When K6Nb5O28V5 (space group No. 8) is calculated with r²SCAN, the density is 3.58 g/cm³, the energy above competing phases is 9 meV/atom and the cohesive energy is 5.86 eV/atom.